First-principles data

SrNiCuZn (R3m); optB88-vdW; electronic density of states near the Fermi level (within about 0.4 eV): 0.492 states/eV per atom
AuY2 (Pnma); r2SCAN; electronic density of states near the Fermi level (within about 0.4 eV): 0.793 states/eV per atom
AlAg2Ti (P4/mmm), (1 1 0) facet, 6.3 Å thick; r2SCAN; electron spin polarization in an energy window around E_F: 22.76 %; max. atomic spin moment m_s: 1.433 μ_B
fluorite-type Sn2Pt (Fm-3m), Be incorporated on the Pt sublattice, 1/8 substitution; r2SCAN; electronic density of states near the Fermi level (within about 0.4 eV): 0.332 states/eV per atom
Ni3Mn (P63/mmc), (0001) facet, 4.0 Å thick; HSE06 (remark: doubtful); E_vac − E_F: 4.0 eV
AlAg2SrSe4 (I222), (0 0 1) facet, 11.7 Å thick; r2SCAN; average nearest-neighbor distance: 2.548 Å; slab thickness between the outermost nuclei: 10.53 Å; shortest interatomic distance: 2.386 Å
ordered Ge1.5Si1.5N4 (P-6), neutral interstitial F, supercell size: 28 atoms, reference: pure elements; optB88-vdW (remark: doubtful: it includes the strain energy of another functional's geometry); energy of formation: -0.7 eV
SnW2S5Te (Cm), two-dimensional crystal, layer count 2; r2SCAN (remark: doubtful); ionization potential: 5.9 eV